Calculated properties

With r2SCAN, we obtain for the fluorite CoSi₂(111)/CoSi₂(111) interface (Si termination on both sides) with 11.4 × 10¹⁴ N atoms/cm² (listed from the bottom up, close-packed rows parallel, the two leads twinned) (remark: this method missed its lab check; an idealized interface; a lower structure may exist) a work of separation W_sep at the weakest plane of 2.16 J/m². Calculations on Σ3 (110)/(114)[11̄0] asymmetric tilt grain boundary in fcc Al with PBEsol (remark: not checked against measurements) yield a work of separation per unit area of 2.01 J/m². Calculations on the (104)[010] STGB in C11b MoSi₂ with PBEsol (remark: not checked against measurements; the cut leaves faces that lie above the crystal's plain ones) yield a work of separation per unit area of 4.15 J/m². Calculations on a (112̄6) twin in TaN (WC prototype) with r2SCAN (remark: not checked against measurements) yield a work of separation per unit area of 4.07 J/m².